Computed values

With binary-encounter-Bethe (BEB) theory on Hartree-Fock orbitals with an ωB97M-V threshold, we obtain for gaseous MgCl(SMe) (name: chloro(methanethiolato)magnesium) (remark: this method missed its lab check) a maximum total EI cross section of 12.7 Å².
With r²SCAN+rVV10, we obtain for the band of the Si-O stretch of O bonded to Hf and Si (the higher in wavenumber of 2 such; one mode per cell) at the reacting site after the step O-H* + O-Hf(NEtMe)3* → (O)2Hf(NEtMe)2* + HNEtMe (earlier: Hf(NEtMe)4 binds at O-H and loses NEtMe as HNEtMe) on amorphous SiO₂ slab bearing 4.1 OH per square nanometer of surface (A_cell = 1.5 nm²) (remark: one small patch, and a learned potential made the glass; the product may have lower forms) an assigned motion's contribution to the vibrational band of 58 %.
Calculations on N on O's site next to S on O's site in monoclinic HfO2 (P21/c) (charge 0, spin 1/2, on the O site with 4 Hf at a mean 2.20 Å and the O site with 3 Hf at a mean 2.08 Å, about C1 symmetry, nucleus: O with 4 Hf at 2.14 to 2.30 Å, 5.36 Å from the atom with the most spin) with HSE (remark: this charge is never the stable one) yield a smallest-magnitude principal value of the ¹⁷O hyperfine tensor of -4.34 MHz, a ¹⁷O A-tensor eigenvalue of intermediate magnitude of -4.44 MHz, a principal component of A(¹⁷O) with the largest absolute value of -10.6 MHz and a core correction A1c to the ¹⁷O Fermi-contact hyperfine coupling of 1.56 MHz.
Calculations on a Zn atom (bonded to 4 O and 1 H; to 4 O without the defect; 1.78 Å from the defect) at an O vacancy with one H 2.7 Å away (charge -1; as H on metal; the missing O was bonded to 4 Zn; the metals nearest to the vacant site are Zn at 1.6 Å, Zn at 1.7 Å, Zn at 1.7 Å, Zn at 2.8 Å and Zn at 3.1 Å) in amorphous ternary oxide containing indium and zinc in a mole ratio of 1 to 5 with r²SCAN (remark: such values missed their lab check; a learned potential made the glass; metals trap two of the electrons, and in HSE06 such forms are almost never as stable as charge +1) yield a ⁶⁷Zn NQCC (C_Q) of 8.0 MHz and a quadrupolar asymmetry parameter ηQ of 0.28.
Calculations on the aqueous conversion of [Ru(C2H7NO)(OH)(H2O)4]⁺ (octahedral, singlet, ligand bound by 1 amine N, protonated at alcohol O) to [Ru(C2H7NO)(OH)(H2O)3]⁺ (octahedral, singlet, ligand bound by 1 alcohol OH and 1 amine N, protonated at coordinated alcohol O) (balanced by liquid water; ligand, in any protonation state: ethanolamine) with LC-ωPBE-D3(BJ)/SMD//B3LYP-D4 with no outer waters (remark: not checked against measurements) yield a standard Gibbs energy change at 25 °C of -6.3 kJ mol⁻¹.
With r²SCAN on HSE06 geometries, we obtain for vanadium (V, which isn't a vacancy) on Ti's site in anatase TiO2 (I41/amd) (charge +2, spin 1/2, about C1 symmetry, nucleus: Ti with 6 O at 1.88 to 2.23 Å, 2.23 Å from the atom with the most spin) (remark: hardly checked against measurements for such a metal; a lower, rearranged state exists; in a test radical the isotropic part was over 25% off the all-electron value) an isotropic part of the ⁴⁷Ti hyperfine tensor of 2.83 MHz and a dipolar hyperfine constant T for ⁴⁷Ti (A∥ = a_iso + 2T) of 0.10 MHz.
With PBEsol on HSE06 geometries, we obtain for Ni on the Si site in sinoite (Si₂N₂O) (charge -2, spin 1, about C1 symmetry, nucleus: Si with 1 O at 1.65 Å and 3 N at 1.65 to 1.76 Å, 2.99 Å from the atom with the most spin) (remark: the isotropic part lacks core polarization) an isotropic ²⁹Si hyperfine parameter A_iso of 2.48 MHz and a b(²⁹Si) (A∥ = a + 2b) of -0.35 MHz.
Calculations on the reaction H2S(g) → SH* + H* (dissociative adsorption; SH goes to the Ga atom and H to the As atom) at two top atoms that face each other across a trough (bare Ga and bare As) on clean GaAs(110) (1.35 nm² cell) with rev-vdW-DF2//r²SCAN+rVV10 (remark: not checked against measurements) yield a binding energy before reaction (negative if bound) of -0.74 eV and a ΔE_rxn from the separated reactants to the product of -0.54 eV.